r²SCAN on HSE06 geometries gives F on O's site in rutile TiO2 in P42/mnm (charge 0, spin 1/2, about Cs symmetry, nucleus: O with 3 Ti at 1.88 to 1.98 Å, 1.98 Å from the atom with the most spin) (remark: in a test radical the isotropic part was over 25% off the all-electron value) a ¹⁷O Fermi contact term of 4.92 MHz and a ¹⁷O dipolar hyperfine coupling T (A∥ = a_iso + 2T) of -2.93 MHz.
ωB97X-D3(BJ) gives gaseous Se(SH)2⁻ (doublet, anion of: bis(sulfanyl)selenium) a r(Se-S) (center to ligand) of 2.411 Å and a θ_S-Se-S of 145 deg.